Calculated properties

alpha-Si3N4 [P31c], C substituting for N (site 3 of 4), 1 in 16
functional: PBE+D3(BJ)
remark: doubtful: it includes the strain energy of another functional's geometry
substitution energy: 3.76 eV

In₈SbPAs₆ [Cm]
functional: GGA-PBE
energy of formation: -0.21 eV per atom